Computed values

Formula, Symmetry, Theory, Result
NiAg₂Ba₂O₂Se₂, I4/mmm, r²SCAN, elastic modulus c11 131 GPa; elastic modulus c12 65.5 GPa; elastic modulus c13 47.6 GPa; elastic modulus c33 75.0 GPa; elastic modulus c44 38.6 GPa; elastic modulus c66 54.0 GPa
SnSc₄O, C2/c, r²SCAN, elastic modulus c44 55.3 GPa; elastic modulus c55 51.3 GPa; elastic modulus c66 47.5 GPa; elastic modulus c15 -4.7 GPa; elastic modulus c25 8.2 GPa; elastic modulus c35 -4.2 GPa
Al₃Zn₄, P1̄, r²SCAN, elastic modulus c44 48.5 GPa; elastic modulus c55 17.9 GPa; elastic modulus c66 15.2 GPa; elastic modulus c14 1.0 GPa; elastic modulus c15 2.2 GPa; elastic modulus c16 -2.8 GPa
Al₄Ga₂Sc₃, C2/m, r²SCAN, elastic modulus c11 190 GPa; elastic modulus c12 56.4 GPa; elastic modulus c13 21.1 GPa; elastic modulus c22 189 GPa; elastic modulus c23 53.8 GPa; elastic modulus c33 183 GPa
C₄H₈AgNO₃S₂, P2₁/c, r2SCAN+rVV10, elastic modulus c11 20.9 GPa; elastic modulus c12 9.6 GPa; elastic modulus c13 11.0 GPa; elastic modulus c22 23.6 GPa; elastic modulus c23 11.3 GPa; elastic modulus c33 32.9 GPa
Fe₁₀Si, C2/m, r²SCAN, elastic modulus c46 38.9 GPa
Ag2PdRuF8, P-1, r²SCAN, elastic modulus c45 -8.1 GPa; elastic modulus c46 -0.4 GPa; elastic modulus c56 -4.5 GPa
Zr4Pt2In5, P2/m, r²SCAN, elastic modulus c44 68.4 GPa; elastic modulus c55 45.1 GPa; elastic modulus c66 70.9 GPa; elastic modulus c15 -14.4 GPa; elastic modulus c25 -5.2 GPa; elastic modulus c35 6.4 GPa
WLaO₄Cl, Pnma, r²SCAN, elastic modulus c44 61.2 GPa; elastic modulus c55 32.4 GPa; elastic modulus c66 3.8 GPa
UH₁₂C₈O₆, P1̄, r2SCAN+rVV10, elastic modulus c11 75.4 GPa; elastic modulus c12 12.9 GPa; elastic modulus c13 17.8 GPa; elastic modulus c22 73.5 GPa; elastic modulus c23 69.4 GPa; elastic modulus c33 91.3 GPa
Fe₂CoSe₄, C2/m, r²SCAN, elastic modulus c44 43.4 GPa; elastic modulus c55 19.6 GPa; elastic modulus c66 14.5 GPa; elastic modulus c15 8.2 GPa; elastic modulus c25 15.1 GPa; elastic modulus c35 23.2 GPa
Cu₂Ba₃Si₄, C2/m, r²SCAN, elastic modulus c11 96.3 GPa; elastic modulus c12 35.8 GPa; elastic modulus c13 33.8 GPa; elastic modulus c22 93.8 GPa; elastic modulus c23 39.2 GPa; elastic modulus c33 98.6 GPa
Mo₅Nb, C2/m, r²SCAN, elastic modulus c11 465 GPa; elastic modulus c12 151 GPa; elastic modulus c13 152 GPa; elastic modulus c22 398 GPa; elastic modulus c23 217 GPa; elastic modulus c33 403 GPa
Li₂Ca₂P₆O₁₈·8H₂O, P1̄, r²SCAN, elastic modulus c45 2.8 GPa; elastic modulus c46 0.3 GPa; elastic modulus c56 2.8 GPa
Cu₃PdBa₂, Fmmm, r²SCAN, elastic modulus c44 23.1 GPa; elastic modulus c55 21.2 GPa; elastic modulus c66 23.1 GPa
Zn₅Lu₂Ba₃O₁₁, F4̄3m, r²SCAN, elastic modulus c11 157 GPa; elastic modulus c12 85.1 GPa; elastic modulus c44 55.4 GPa